First-principles data

* Ca2AgSi3 in Fmmm, #69, Pd-on-Ag substitution, 1 in every 4 substituted: LAK density of states within about 0.4 eV of the Fermi energy 0.205 states/eV per atom
* Hg2SiTe4 in I-4, #82: LDA calculated widest gap in the density of states around EF 0.484 eV, calculated E_LUMO − E_HOMO 0.484 eV
* MnFe4Ni15 in P4/mmm, #123, Cu-on-Fe substitution (site 2 of 2), with 12.5% copper: PBEsol density of states within about 0.4 eV of the Fermi energy 0.860 states/eV per atom, near-EF spin polarization -39.49 %, M_tot per cell 44.63 μ_B, highest spin moment of any atom 3.184 μ_B
* Mg4Pt2Ag in R-3m, #166: PBEsol density of states within about 0.4 eV of the Fermi energy 0.341 states/eV per atom